SG4 gives Cl5FNa2Sn (#8) (remark: doubtful: it includes the strain energy of another functional's geometry) an enthalpy of mixing ΔH_mix from the P-31m end members Na2SnF6 and Na2SnCl6 of 3.401 meV atom⁻¹.